Within vdW-DF2, Zn(Y)⁰ (site 3 of 3) in Y₅IrZn₄ in #123 (supercell size: 40 atoms) is found to have a density of states within about 0.4 eV of the Fermi level of 0.785 states/eV per atom.

Rb substituting for Ba (14-fold site) in Ba5SnGe2 in Fmmm (1 in 20) was studied in GGA-PBEsol, where its density of states within about 0.4 eV of the Fermi level equals 0.657 states/eV per atom.